Computed values

Q: What does PW91 give for Mo?
A: The DOS within ~0.2 eV of EF is 0.641 states/eV per atom and the average Fermi velocity is 7.798 10⁵ m/s.

Q: What does LDA give for rhombohedral Ni-Al compound NiAl3 [R-3m]?
A: The DOS within ~0.4 eV of EF is 0.351 states/eV per atom.

Q: What does LDA give for v_S⁰ in monoclinic CaSeS [Cc] (24 atoms per supercell)?
A: The largest host-atom relaxation distance is 0.656 Å.

Q: What does LDA give for the (100) facet of orthorhombic SnSiO4 [Pmn2_1] (slab thickness = 4.4 Å) (remark: doubtful: the gap is so narrow that the bands may be crossed or inverted)?
A: The theoretical VBM–CBM gap is 0.1 eV.